- CuGeLu3Se7 [P63, No. 173]: r2SCAN+rVV10 crystallographic density D_x 7.53 g cm⁻³, energy above the convex hull of competing phases 39 meV atom⁻¹, cohesive energy (E_coh) 4.79 eV per atom
- Cd3HgTe4 [I-42m, No. 121]: ensemble Monte Carlo (on r2SCAN's valleys corrected by HSE06) (v_peak − v_d(2E_peak))/v_peak for electrons 30 %, peak electron drift velocity 1.46 10⁷ cm/s, electron ⟨v⟩ over the first 50 nm travelled at F = 100 kV/cm 4.70 10⁷ cm/s, electron drift velocity under an applied field of 100 kV/cm 0.46 10⁷ cm/s
- D023-Ga3Zr: vdW-DF-cx crystallographic density D_x 7.38 g cm⁻³, energy above the convex hull of competing phases -66 meV atom⁻¹, density of states at the Fermi level 0.24 per eV per atom
- Br7Nb3Se5 [P21/m, No. 11]: r2SCAN+rVV10 mean atomic volume 27 Å³ per atom
- InNaSe2 [R-3m, No. 166]: AMSET without the carriers' screening of phonons (r2SCAN's bands fitted to HSE06's, with spin-orbit coupling) electron mobility at 600 K (AMSET) 21 cm² V⁻¹ s⁻¹, maximum n-type power factor at 600 K (AMSET) 9.5 μW/(cm K²), n-type Seebeck coefficient S (10¹⁹ cm⁻³, 600 K, AMSET) -349 μV/K, peak n-type ZT at 600 K with an assumed lattice thermal conductivity 0.39, AMSET electron mobility along the second-best axis at 600 K 24 cm² V⁻¹ s⁻¹, polar optical phonon scattering rate of electrons in the pure crystal at 600 K 225.4 per ps
- NaSrZrSbO6 [F-43m]: r2SCAN shear modulus 103 GPa, Young's modulus 257 GPa
- AlBCu2Se4 [I-4, No. 82]: r2SCANh static ε_r 9
- Al4CuInS8 [R3m, No. 160]: r2SCAN with the gap of HSE06, with independent particles optical constant k of the film at 193 nm 1.50, optical constant n of the film at a wavelength of 193 nm 3.11
- P3Rb2 [Fmmm, No. 69]: r2SCAN+rVV10 E_f -0.6 eV per atom
- PbTl [R-3m, No. 166]: r2SCAN mean atomic volume 31 Å³ per atom
- FO7Ta3 [Cmm2, No. 35]: r2SCAN magnetization M 0.0 μB per atom
- Cu2HgSiSeS3 [Pmn21]: HSE06 calculated minimum direct band gap 1.50 eV, crystallographic density D_x 5.43 g cm⁻³, energy above the convex hull of competing phases 23 meV atom⁻¹
- Ba3Cd2Li5 [P4/mbm, No. 127]: r2SCAN calculated bandgap 0.0 eV
- Ga4NiY [Cmcm, No. 63], spin-orbit: if heavy: phonons alone in r2SCAN, at 300 K resistivity due to electron-phonon scattering at 300 K 21.81 μΩ-cm, electronic mean free path ℓ at T = 300 K from r²SCAN, with any spin–orbit coupling correction included 7.8 nm
- forsterite (Mg2O4Si): HSE06 calculated bandgap 6.7 eV; vs measured: band gap 8.7 eV (forsterite, 300 K, normal-incidence specular reflectance)
- Ca2O3Sr [P-3m1, No. 164]: r2SCAN mean atomic volume 15 Å³ per atom